crystal	space group	theory	formation energy from the elements [eV per atom]
Ag₂PoAt	P1̄	r2SCAN+rVV10	-0.03
Cs₂TaClF₆	C2/m	r2SCAN	-3.24